DFT results

r2SCAN+U, by a search for non-collinear orders run on Li4Mn9Fe2GeO16 in P-4m2, no. 115 finished: net moment μ_net with unconstrained spin directions = 6.16 μB per formula unit
r2SCAN+U, by a search for non-collinear orders run on CaZn3Fe8O16 in C2 finished: net moment μ_net with unconstrained spin directions = 30.00 μB per formula unit
r2SCAN+U, by a search for non-collinear orders run on Na2Mn3SiO6 in P-31m, no. 162 finished: net moment μ_net with unconstrained spin directions = 0.00 μB per formula unit
r2SCAN+U, by a search for non-collinear orders run on MnMo2O4 in Fd-3m, no. 227 finished: net moment μ_net with unconstrained spin directions = 0.00 μB per formula unit
r2SCAN+U, by a search for non-collinear orders run on Fe2WO6 in Cc finished: net moment μ_net with unconstrained spin directions = 0.00 μB per formula unit
r2SCAN+U, by a search for non-collinear orders run on ThMo2Tc3O14 in R-3m finished: net moment μ_net with unconstrained spin directions = 0.00 μB per formula unit
r2SCAN+U, by a search for non-collinear orders run on Fe4GeO8 in R3m, no. 160 finished: net moment μ_net with unconstrained spin directions = 0.00 μB per formula unit
r2SCAN, by a search for non-collinear orders run on MnFeSc2O6 in P31m, no. 157 finished: net moment μ_net with unconstrained spin directions = 0.00 μB per formula unit
r2SCAN, by a search for non-collinear orders run on Mn2FeIr in P4/mmm, no. 123 finished: net moment μ_net with unconstrained spin directions = 1.35 μB per formula unit
r2SCAN+U, by a search for non-collinear orders run on iron(II) molybdate (FeMoO4) in I41md, no. 109 finished: net moment μ_net with unconstrained spin directions = 0.00 μB per formula unit
r2SCAN+U, by a search for non-collinear orders run on Ba2Fe6O11 in P321, no. 150 finished: net moment μ_net with unconstrained spin directions = 0.00 μB per formula unit
r2SCAN+U+rVV10, by a search for non-collinear orders run on Fe(OH)3·H2O in R3 finished: net moment μ_net with unconstrained spin directions = 0.00 μB per formula unit